Calculated properties

## Ir$_2$BaSb$_2$ in I4/mmm
r²SCAN results
bulk resistivity × MFP, c direction: 15.09 10⁻¹⁶ Ω m²

## CuMnNi$_2$ in C2/c
PET-OMat-S (machine-learned potential) results
remark: not the ground state
θ$_D$ from the mean sound velocity: 401.6 K